crystal & space group & case & functional & largest eigenvalue of κ_lat (r2SCAN, phonon BTE, T = 300 K) [W/m·K] & direction-averaged phonon thermal conductivity of the isotopically pure crystal at 300 K from the Boltzmann transport equation with r2SCAN [W/m·K] & four-phonon scattering fraction for heat-carrying modes at 300 K from the Boltzmann transport equation with r2SCAN [%] & thermal-conductivity-weighted median phonon mean free path at 300 K from r2SCAN BTE calculations [nm] & κL along a at 300 K (BTE, r2SCAN) [W/m·K] & b-axis κl at T = 300 K obtained by solving the BTE with the r²SCAN functional [W/m·K] \\
\hline
tetragonal Zn3BeS4 & I-42m & temperature: 300 & r2SCAN+rVV10 & 19.82 & 20.74 & 9.4 & 264.3 & 19.30 & 19.30 \\